{"compound": "HgMg3S2Te2", "space_group": "P3m1", "method": "HSE06", "calculated band-gap energy [eV]": 1.26}
{"compound": "fluorite-type platinum dialuminide", "system": "uniaxial strain ε = -3.6% along [001]", "method": "LDA", "remark": "without LO-TO splitting", "highest-frequency Γ mode without LO–TO splitting [cm-1]": 339}